Calculations on a surface Mo atom (bonded to H and 10 Mo, and to C of the adsorbate; level with the adsorbate-free surface's top heavy atom) beside intact adsorbed (benzene)(1,3-cyclohexadiene)ruthenium on pristine Mo(110) (θ = 0.89 nm⁻²) with RPBE ΔSCF on r2SCAN+rVV10 geometries (remark: its lab check passed, but had no case like this; partly dissociated, with a bond stretched by over 18%) yield a Mo 3d5/2 core-level binding energy relative to EF (calibrated against one experimental peak) of 227.78 eV and a Mo 3d5/2 binding energy shift relative to the substrate peak of -0.12 eV.